| crystal | space group | case | functional | remark | substitution energy [eV] |
|---|---|---|---|---|---|
| cubic Au4Sn3 | No. 220 | Bi_Sn center, substituted fraction x = 1/12 | TM | doubtful: it includes the strain energy of another functional's geometry | 0.31 |
| Sc2VAlO6 | R3 | Si substituting for Al, 1 in 4 | r²SCAN+rVV10 | - | 1.74 |
| Sr2Pd4ZnP3 | P-4m2 | Cd substituting for Pd (site 1 of 3), 1 in 16 | MACE-MPA-0 (machine-learned potential) | - | 0.87 |
| tetragonal VTaO4 | No. 119 | Cd_V center, substituted fraction x = 1/5 | TM | doubtful: it includes the strain energy of another functional's geometry | 2.71 |
| monoclinic In3AlP2Sb2 | No. 6 | Sn_P center (next to 1 Al and 3 In), substituted fraction x = 1/8 | LDA | doubtful: it includes the strain energy of another functional's geometry | 1.27 |
| hexagonal CaHf3N4 | No. 194 | Nb_Ca center, substituted fraction x = 1/6 | r²SCAN+SOC | doubtful: it includes the strain energy of another functional's geometry | 1.81 |
| 2H epsilon-gallium selenide | - | Be_Se center (site 1 of 2), substituted fraction x = 1/16 | BEEF-vdW | doubtful | 3.86 |
| rhombohedral Ta7Ir6 | No. 166 | Zr_Ta center (15-fold site), substituted fraction x = 1/28 | r²SCAN | - | -0.32 |
| Ni3Sn-type Ti3In | - | Pb_In center, substituted fraction x = 1/6 | r²SCAN+SOC | - | 0.20 |
| tetragonal FePt2Ni | No. 123 | Cd_Ni center, substituted fraction x = 1/8 | PET-OMat-S (machine-learned potential) | - | 0.52 |
| monoclinic CrPt4Cu3 | No. 12 | Pd_Cu center (next to 4 Cr and 8 Pt), substituted fraction x = 1/12 | PBEsol | - | 0.14 |
| Ta3Nb3Co7 | R3m | W substituting for Ta (16-fold site), 1 in 12 | HSE06 | doubtful: it includes the strain energy of another functional's geometry | 0.78 |
| fluorite-type PtSn2 | - | W_Pt center, substituted fraction x = 1/8 | AM05 | doubtful | 3.22 |
| B8 aluminum phosphide | - | Mo_Al center, substituted fraction x = 1/24 | r²SCAN+D3(BJ)-ATM | - | 0.67 |
| trigonal IrSn | No. 164 | Ta_Sn center, substituted fraction x = 1/18 | r²SCAN+SOC | - | -0.18 |
| Ba2Ag2SeTeF2 | P4mm | S substituting for Se, 1 in 4 | LDA | doubtful: it includes the strain energy of another functional's geometry | -0.37 |
| trigonal Hf2Pd3In | No. 164 | Cd_In center, substituted fraction x = 1/6 | r²SCAN | - | 0.38 |
| orthorhombic Zr3AlS | No. 63 | Pb_Zr center (15-fold site), substituted fraction x = 1/18 | TM | doubtful: it includes the strain energy of another functional's geometry | 2.18 |
| triclinic Zr2IrP | No. 2 | Ti_Zr center (next to 3 Ir and 4 P), substituted fraction x = 1/16 | r²SCAN | - | 0.61 |
| rhombohedral LaCuO3 | No. 167 | Cl_Cu center, substituted fraction x = 1/8 | PBEsol | doubtful | 3.69 |
| rhombohedral Ag2GaAl4 | No. 166 | Zn_Ag center, substituted fraction x = 1/8 | PBEsol | - | 0.34 |
| Bi4Ge3O12 | I-43d | Ru substituting for Bi, 1 in 8 | MS-PBEl | doubtful: it includes the strain energy of another functional's geometry | 3.05 |
| monoclinic Zr2NiSi2 | No. 12 | Sb_Si center (4-fold site), substituted fraction x = 1/12 | r²SCAN | - | 1.17 |
| trigonal MgCd5S2Te4 | No. 156 | Sb_Te center (site 3 of 4), substituted fraction x = 1/12 | r²SCAN | - | 1.71 |
| hexagonal MnCoGe | - | Ni_Co center, substituted fraction x = 1/12 | PET-OMat-S (machine-learned potential) | - | -0.14 |
| tetragonal ZrTi4Co | No. 123 | Ta_Zr center, substituted fraction x = 1/4 | HSE06 | - | 0.15 |
| YB4 | P4/mbm | O substituting for B (site 1 of 3), 1 in 32 | HSE06 | - | 1.49 |
| La2ScPd4Si3 | C222 | As substituting for Si (5-fold site), 1 in 9 | SevenNet-0 (machine-learned potential) | - | -0.31 |
| orthorhombic YAgZrS4 | No. 74 | Bi_S center (next to 1 Ag, 2 Y and 1 Zr), substituted fraction x = 1/16 | SevenNet-l3i5 (machine-learned potential) | - | 3.37 |
| BaGa3Al4 | P4/mmm | Ca substituting for Ba, 1 in 4 | PET-OMat-S (machine-learned potential) | - | 0.37 |
| Ga3Al2P3Sb2 | R3m | S substituting for Sb (next to 4 Ga), 1 in 8 | PBEsol | - | -0.54 |
| monoclinic La2Ir2Cu | No. 12 | Hf_La center, substituted fraction x = 1/12 | r²SCAN+SOC | doubtful: it includes the strain energy of another functional's geometry | 0.38 |